According to r²SCAN+U, 1:2 ordered perovskite barium cobalt tantalate (600 K) has a median mean free path (MFP) of heat-conducting phonons of 9.2 nm, a κ-weighted median phonon speed of 2.6 km/s and a κ-weighted median phonon relaxation time of 3.6 ps.

At the r²SCAN with spin–orbit coupling level, Ca1 N2 O1 W1 [No. 1] (remark: The undoped crystal's own electrons and holes change the coefficient by 10 μV/K or more up to 10¹⁸ per cm³ at 900 K, and the second set's often at heavier doping and lower temperature too. Those values hang on the gap, and on giving electrons and holes the same relaxation time. r2SCAN usually makes a gap too narrow. HSE06 gives these bands a gap of 1.62 eV) shows a ratio of electrical conductivity to relaxation time at 600 K without doping of 0.00035 ×10¹⁸ per Ω m s and a ratio of electrical conductivity to relaxation time at 900 K without doping of 0.018 ×10¹⁸ per Ω m s.